Simulation summary

orthorhombic AgAuBi₈ (C222) by DFT (r2SCAN) (remark: doubtful) => reflectance at 589 nm 67.26 %, optical extinction coefficient at a wavelength of 589 nm 4.357